Calculated properties

Crystal; Space group; System; Method; Remark; Vacancy–Ga distance (2 nearest Ga atoms) [Å]; Ga–vacancy separation for the 3rd to 4th closest Ga atoms [Å]
alpha-Ga₂O₃; R3̄c; vacancy on the O sublattice, charge +2; HSE06; "a lower structure may have been missed; this charge state may not be the stable one"; 2.23; 2.25